ScRh3Sn2 in P-3m1 / r²SCAN / Vzz at the Sc nucleus -2.00 ×10²¹ V/m² / asymmetry parameter of the electric field gradient at Sc 0.00 / absolute value of eQV_zz/h at the scandium nucleus 10.7 MHz / highest pure quadrupole resonance frequency of scandium 2.28 MHz / Vzz at the Sn nucleus 6.34 ×10²¹ V/m² / asymmetry parameter of the electric field gradient at Sn 0.00
Np₂InF₈ in C2/m / r2SCAN+U / Vzz at the In nucleus -1.02 ×10²¹ V/m² / asymmetry parameter of the electric field gradient at In 0.48 / absolute value of eQV_zz/h at the indium nucleus 19.1 MHz / highest pure quadrupole resonance frequency of indium 3.13 MHz
RhNi₄Mg in F4̄3m / r²SCAN / Vzz at the Mg nucleus 0.00 ×10²¹ V/m² / Vzz at the Ni nucleus 0.61 ×10²¹ V/m² / asymmetry parameter of the electric field gradient at Ni 0.00 / absolute value of eQV_zz/h at the nickel nucleus 2.40 MHz / highest pure quadrupole resonance frequency of nickel 1.20 MHz / Vzz at the Rh nucleus 0.00 ×10²¹ V/m²
Zn₂SiTe₄ in I4̄2m / r2SCAN+rVV10 / Vzz at the Te nucleus 39.4 ×10²¹ V/m² / asymmetry parameter of the electric field gradient at Te 0.68
ScCuBaTeSe₂ in Cmcm / r2SCAN+rVV10 / Vzz at the Te nucleus -5.53 ×10²¹ V/m² / asymmetry parameter of the electric field gradient at Te 0.23 / Vzz at the Se nucleus 6.92 ×10²¹ V/m² / asymmetry parameter of the electric field gradient at Se 0.63
Ga₆Ag₆Ca in Immm / r²SCAN / Vzz at the Ca nucleus 0.33 ×10²¹ V/m² / asymmetry parameter of the electric field gradient at Ca 0.03 / absolute value of eQV_zz/h at the calcium nucleus 0.322 MHz / highest pure quadrupole resonance frequency of calcium 0.069 MHz
BaZnIn3 in I4mm / r²SCAN / Vzz at the Ba nucleus 3.75 ×10²¹ V/m² / asymmetry parameter of the electric field gradient at Ba 0.00 / absolute value of eQV_zz/h at the barium nucleus 21.4 MHz / highest pure quadrupole resonance frequency of barium 10.7 MHz / Vzz at the Zn nucleus -1.19 ×10²¹ V/m² / asymmetry parameter of the electric field gradient at Zn 0.00
Cu2CdGeSe2S2 in Fmm2 / r²SCAN / Vzz at the Cu nucleus 1.78 ×10²¹ V/m² / asymmetry parameter of the electric field gradient at Cu 0.31 / absolute value of eQV_zz/h at the copper nucleus 9.45 MHz / highest pure quadrupole resonance frequency of copper 4.80 MHz / Vzz at the Cd nucleus 4.79 ×10²¹ V/m² / asymmetry parameter of the electric field gradient at Cd 0.05
ZnIr₅Nb₄ in P4/mmm / r²SCAN / Vzz at the Zn nucleus -0.31 ×10²¹ V/m² / asymmetry parameter of the electric field gradient at Zn 0.00 / absolute value of eQV_zz/h at the zinc nucleus 0.912 MHz / highest pure quadrupole resonance frequency of zinc 0.274 MHz
ZnGdPO in R3̄m / r²SCAN / Vzz at the Gd nucleus 0.47 ×10²¹ V/m² / asymmetry parameter of the electric field gradient at Gd 0.02 / absolute value of eQV_zz/h at the gadolinium nucleus 14.5 MHz / highest pure quadrupole resonance frequency of gadolinium 7.27 MHz / Vzz at the Zn nucleus 3.25 ×10²¹ V/m² / asymmetry parameter of the electric field gradient at Zn 0.00
Pa₂Sr₂O₅Se₂ in I4/mmm / r²SCAN / Vzz at the Sr nucleus 4.32 ×10²¹ V/m² / asymmetry parameter of the electric field gradient at Sr 0.00 / absolute value of eQV_zz/h at the strontium nucleus 31.9 MHz / highest pure quadrupole resonance frequency of strontium 5.31 MHz / Vzz at the Pa nucleus 22.2 ×10²¹ V/m² / asymmetry parameter of the electric field gradient at Pa 0.00
MnFeZnGa in I-4m2 / r²SCAN / Vzz at the Zn nucleus -5.04 ×10²¹ V/m² / asymmetry parameter of the electric field gradient at Zn 0.00 / absolute value of eQV_zz/h at the zinc nucleus 14.9 MHz / highest pure quadrupole resonance frequency of zinc 4.46 MHz / Vzz at the Ga nucleus -5.59 ×10²¹ V/m² / asymmetry parameter of the electric field gradient at Ga 0.00
LaCo8P5 in Pmmn / r²SCAN / Vzz at the La nucleus -9.34 ×10²¹ V/m² / asymmetry parameter of the electric field gradient at La 0.28 / absolute value of eQV_zz/h at the lanthanum nucleus 46.5 MHz / highest pure quadrupole resonance frequency of lanthanum 9.89 MHz
ThCeSr₂N₄ in P2/m / r²SCAN / Vzz at the Ce nucleus 15.5 ×10²¹ V/m² / asymmetry parameter of the electric field gradient at Ce 0.06 / Vzz at the Th nucleus 39.1 ×10²¹ V/m² / asymmetry parameter of the electric field gradient at Th 0.10 / absolute value of eQV_zz/h at the thorium nucleus 2939 MHz / highest pure quadrupole resonance frequency of thorium 880 MHz
MgCa₃S₄ in P4/mmm / r²SCAN / Vzz at the Mg nucleus -0.82 ×10²¹ V/m² / asymmetry parameter of the electric field gradient at Mg 0.00 / absolute value of eQV_zz/h at the magnesium nucleus 3.95 MHz / highest pure quadrupole resonance frequency of magnesium 1.19 MHz
C₁₀H₁₂ClNO₃ in P2₁ / r2SCAN+rVV10 / Vzz at the N nucleus -8.36 ×10²¹ V/m² / asymmetry parameter of the electric field gradient at N 0.10 / absolute value of eQV_zz/h at the nitrogen nucleus 4.13 MHz / highest pure quadrupole resonance frequency of nitrogen 3.20 MHz / Vzz at the Cl nucleus 34.4 ×10²¹ V/m² / asymmetry parameter of the electric field gradient at Cl 0.19